- Al₃CoHf₃PdPt (P6̄): PET-OMat-S (machine-learned potential) elastic constant C44 87.28 GPa, Poisson's ratio (Hill average) 0.329, longitudinal speed of sound in a polycrystal 4.482 km/s, transverse speed of sound in a polycrystal 2.262 km/s, elastic Debye temperature 294.2 K
- manganese aluminum tin oxide (MnAl₂SnO₆) (R3): DFT-r2SCAN elastic constant C44 92.08 GPa, largest spin moment on one atom 4.314 μB, Poisson's ratio (Hill average) 0.276, longitudinal speed of sound in a polycrystal 7.902 km/s, transverse speed of sound in a polycrystal 4.399 km/s, elastic Debye temperature 678.0 K